First-principles data

DFT (r2SCAN) run on ordered Hf0.5Zr0.5B2 (Pmmm, no. 47) finished: crystal density = 8.59 g/cm³, energy relative to competing phases = 0 meV per atom, cohesive energy of the solid = 7.20 eV/atom, density of states at the Fermi level = 0.09 per eV per atom
DFT (r2SCAN) run on MgPd3O4 (Pm-3n, no. 223) finished: crystal density = 7.34 g/cm³, energy relative to competing phases = 139 meV per atom, cohesive energy of the solid = 4.21 eV/atom, density of states at the Fermi level = 0.13 per eV per atom
DFT (r2SCAN) run on Fe3Co3Si2 (Pmmm, no. 47) finished: crystal density = 7.62 g/cm³, energy relative to competing phases = 65 meV per atom, cohesive energy of the solid = 5.01 eV/atom, density of states at the Fermi level = 0.26 per eV per atom
DFT (r2SCAN) run on Ca16Al24Cr3MoO64 (I-4, no. 82) finished: crystal density = 2.65 g/cm³, energy relative to competing phases = 25 meV per atom, cohesive energy of the solid = 6.08 eV/atom